{"formula": "monoclinic Al5InP4As2", "sg": "Cm", "xc": "HSE06", "remark": "doubtful: it includes the strain energy of another functional's geometry", "energy of mixing from In3P2As and Al3P2As in the Cm structure [meV/atom]": 13.84}